Simulation summary

At the WC level, a (010)-oriented ZnBeS2 surface [Pmn21, #31] (14.5 Å thin film) shows an E_vac − E_VBM of 5.9 eV. According to MS1, a (11-20)-oriented SrBaSbI surface [R3m, #160] (7.3 Å thin film) has an E_vac − E_VBM of 3.3 eV. At the PBEsol level, a (001)-oriented MoGe2O6 surface [C2/c, #15] (10.6 Å thin film) shows an E_vac − E_VBM of 5.1 eV. At the r2SCAN level, a (100)-oriented ordered Hg0.4Zn0.6Se surface [Imm2, #44] (6.2 Å thin film) shows an E_vac − E_VBM of 5.8 eV. According to r2SCAN, a (010)-oriented CaP4 surface [P21/c, #14] (7.7 Å thin film) has an E_vac − E_VBM of 4.5 eV. At the HSEsol level, a (010)-oriented CdCu2SiSe3Te surface [Cm, #8] (12.3 Å thin film) shows an E_vac − E_VBM of 6.0 eV. At the HISS level, a (110)-oriented MnRbFrF6 surface [F-43m, #216] (12.5 Å thin film) shows an E_vac − E_VBM of 10.3 eV. According to LAK, a (010)-oriented ordered Ge0.5Si0.5O2 surface [Pc, #7] (21.2 Å thin film) has an E_vac − E_VBM of 8.4 eV. According to TM, the (100) surface of Mg2ZnS2Se [Cmc21] (17.9 Å film) has an E_vac − E_VBM of 6.0 eV. According to HSEsol, a (100)-oriented AuCs2H5 surface [I4mm, #107] (6.2 Å thin film) has an E_vac − E_VBM of 3.6 eV. According to HSE06, a (110)-oriented BeCsCl3 surface [C2/m, #12] (14.0 Å thin film) has an E_vac − E_VBM of 7.4 eV. According to N12-SX, a (001)-oriented KBr3 surface [P-1, #2] (7.0 Å thin film) has an E_vac − E_VBM of 6.8 eV. According to r2SCAN+D3(BJ), the (010) surface of Sn5S6 [C2/m] (11.2 Å film) has an E_vac − E_VBM of 5.0 eV. According to MS-PBEl, the (010) surface of InSb2Se [P-1] (20.9 Å film) has an E_vac − E_VBM of 4.8 eV. According to PBEsol, a (11-20)-oriented KBrF6 surface [R-3m, #166] (3.8 Å thin film) has an E_vac − E_VBM of 8.4 eV. At the HSE06 level, a (110)-oriented chalcopyrite GaCuTe2 surface (4.2 Å thin film) shows an E_vac − E_VBM of 5.5 eV. According to PBEsol, the (11-20) surface of YInSnBr6 [P312] (11.1 Å film) has an E_vac − E_VBM of 6.0 eV. At the r2SCAN level, the (001) surface of CdAs2 [P21/c] (8.2 Å film) shows an E_vac − E_VBM of 4.7 eV. According to N12, a (001)-oriented SnTiS4 surface [P21/c, #14] (9.1 Å thin film) has an E_vac − E_VBM of 5.2 eV. At the r2SCAN level, a two-dimensional crystal of WTe2 [P-6m2, #187] (thickness of 3 layers) (remark: doubtful) shows an E_vac − E_VBM of 4.8 eV. According to r2SCAN, a (110)-oriented Cd2Rb2SSe2 surface [C2/m, #12] (4.1 Å thin film) has an E_vac − E_VBM of 4.5 eV. At the PBEsol level, a (11-20)-cut slab of CrMgRbBr6 (t ≈ 10 Å, outermost Br atoms replaced with Cl) shows an E_vac − E_VBM of 6.1 eV. According to rMS-RPBEl, a (10-11)-oriented SrO surface [P63/mmc, #194] (14.9 Å thin film) has an E_vac − E_VBM of 4.2 eV. According to HSE06, the (100) surface of MgPbS2 [C2/m] (22.5 Å film) has an E_vac − E_VBM of 4.7 eV. According to HSE06, a (11-20)-oriented IrKF6 surface [R-3m, #166] (15.2 Å thin film) has an E_vac − E_VBM of 8.5 eV. According to HSE06, the (001) surface of ZnAs2 [P43212] (9.7 Å film) has an E_vac − E_VBM of 5.1 eV. According to r2SCAN, the (11-20) surface of In4P3Sb [R3m] (8.5 Å film) has an E_vac − E_VBM of 5.2 eV. At the r2SCAN level, a (100)-oriented MgCaSrAsSb surface [Cmc21, #36] (6.7 Å thin film) shows an E_vac − E_VBM of 3.7 eV. According to HSE06, a (11-20)-cut slab of CdBaOS (~8 Å thick, indexed on the ordered crystal's axes) has an E_vac − E_VBM of 5.2 eV. According to LDA, a (100)-oriented ordered CdSe0.6Te0.4 surface [I-4m2, #119] (8.8 Å thin film) has an E_vac − E_VBM of 5.5 eV. According to r2SCAN, a (001)-oriented Pb2MgS3 surface [Immm, #71] (12.2 Å thin film) has an E_vac − E_VBM of 4.8 eV. At the LDA level, the (100) surface of MgZnO2 [Pmma] (19.1 Å film) shows an E_vac − E_VBM of 5.5 eV.